Computed values

Crystal	Method	Remark	Bond cleavage energy at 0 K [eV]
gas-phase IrOCl fragmenting into IrO and atomic chlorine	CCSD(T)//ωB97X-D3(BJ)	not checked against measurements; some of this molecule's thresholds have a large triples correction; spin-contaminated; a ground state's spin is unsure	4.32